Computed values

| formula | symmetry | functional | density of states within about 0.4 eV of the Fermi level [states/eV per atom] |
|---|---|---|---|
| In5AlN4As2 | P3m1 | HISS | 0.087 |